Computed values

formula & symmetry & system & theory & ionization energy [eV] \\
\hline
YCu₂O₄ & No. 15 & (111̄) surface plane, outermost layer O, subsurface YO, from the bulk band edges & HSE & 6.28 \\
Na5VO5 & Pbcm & (111) surface, ending in half a plane of Na4O2 over 2 Na, from the bulk band edges & HSE & 4.07 \\